With DD-PBE0 on HSE06 geometries, we obtain for Al on La's site next to a vacancy of O in hexagonal La2O3 (P-3m1) (charge +1, spin 1/2, on the O site with 6 La at a mean 2.73 Å, about Cs symmetry, nucleus: La with 6 O at 2.32 to 2.70 Å, 4.15 Å from the atom with the most spin, mean of 2 alike) (remark: the isotropic part lacks core polarization) an A_iso(¹³⁹La) of 111 MHz and an anisotropic HF constant b of ¹³⁹La (defined by A∥ = a + 2b) of 16.7 MHz.

Calculations on a Zn atom (bonded to 4 O; 3.06 Å from the defect) at an O vacancy with one H 2.2 Å away (charge -1; as H on metal; the missing O was bonded to 1 Ga and 3 Zn; the metals nearest to the vacant site are Zn at 1.5 Å, Zn at 1.9 Å, Zn at 2.1 Å, Ga at 2.3 Å and Ga at 3.4 Å) in amorphous Ga-Zn-O with Ga:Zn = 1:1 with DFT (r2SCAN) (remark: not checked against measurements; a learned potential made the glass; the structure isn't a minimum in HSE06; metals trap two of the electrons; without the cell's charged background, about 0.2 eV higher per unit of positive charge; with the core hole its sign may differ) yield an initial-state Zn 1s core-level shift (CLS) from the mean Zn binding energy in the defect-free film of 0.31 eV and a defect-induced initial-state shift in the Zn 1s binding energy of the same atom of 0.32 eV.

With DFT (r2SCAN), we obtain for an O atom (bonded to 4 Zn; 3.17 Å from the defect) at an O vacancy (charge 0; the missing O was bonded to 1 Ga and 3 Zn; nearest metals Ga at 1.4 Å, Zn at 1.7 Å, Zn at 2.0 Å, Zn at 2.3 Å and Zn at 3.4 Å) in amorphous Ga-Zn-O with Ga:Zn = 1:5 (remark: such values missed their lab check; a learned potential made the glass) a ¹⁷O NMR quadrupolar coupling parameter C_Q of 2.47 MHz and an asymmetry parameter of the nuclear quadrupole interaction of 0.65.

With DFT-PBEsol, we obtain for the band of the O-H stretch of hydrogen-bonded OH bonded to Si (the higher in wavenumber of 2 such; one mode per cell) at the reacting site after the step Hf-O-H* + InMe3 → Hf-O-InMe2* + CH4 (earlier: HfCl4 binds at O-H and loses Cl as HCl, then H2O replaces the grafted group's Cl with OH, releasing HCl (three times)) on α-cristobalite SiO2(101) with 4.9 single silanols per nm² (1.6 nm² cell) (remark: not checked against measurements; noisy force constants; the product may have lower forms) an IR intensity per cell with the field normal to the surface of 250 km/mol.